First-principles data

a free-standing (101) film of 5 cation layers cut from tetragonal (P42/nmc) ZrO2, indexed on a 3.6 × 3.6 × 5.2 Å cell, with 3 H2O taken up on each face per 45 Å² cell | r2SCAN+rVV10 (remark: not checked against measurements) | energy relative to the bulk monoclinic (P21/c) phase and free H2O at 0 K 75.1 meV per cation | energy of the crystal that it was cut from relative to the bulk monoclinic (P21/c) phase 60.9 meV per cation